Formula, Symmetry, System, Functional, Remark, Result
Cu, Fm-3m, "randomly placed Mo atoms on Cu sites, 2.9 per 100 lattice sites, begun with parallel moments", LDA on PBEsol geometries, relaxed without spin, average local moment magnitude 0.00 μB; maximum absolute atomic magnetic moment 0.00 μB
Ni45Al30O25 as a non-crystalline solid, -, "quenched from the melt, started from a ferromagnetic spin configuration", DFT (PBEsol), "its elements have begun to separate, so it may depend on the cell's size; a learned potential made the glass", average absolute local moment 0.04 μB; largest local magnetic moment magnitude 0.61 μB
CoAl, Pm-3m, "antisite disorder, long-range order parameter 0.00, where 1 is ordered and 0 random, begun with parallel moments", r2SCAN on PBEsol geometries, "the lattice partly rebuilt itself on relaxing; a cell changed shape, which a film might not allow; this functional tends to overestimate metals' moments", average local moment magnitude 0.56 μB; maximum absolute atomic magnetic moment 1.80 μB
Co2Si, Pnma, "randomly placed Si vacancies, 6.2 per 100 lattice sites, or 19% of the Si sites, begun with parallel moments", DFT (PBEsol), "any ferromagnetism of this host is weak, and may not be real; not fully relaxed", average local moment magnitude 0.45 μB; maximum absolute atomic magnetic moment 1.58 μB